Calculated properties

GaAl7N8 (Cm), Ir on Ga's site, an ordered alloy; r²SCAN; distance from the Ir atom to its nearest neighbour, N (charge +2) 1.94 Å; displacement of the Ir atom from the lattice site (charge +2) 0.16 Å; distance from the Ir atom to its nearest neighbour, N (charge +1) 2.00 Å; displacement of the Ir atom from the lattice site (charge +1) 0.19 Å; distance from the Ir atom to its nearest neighbour, N (charge 0) 2.07 Å; displacement of the Ir atom from the lattice site (charge 0) 0.12 Å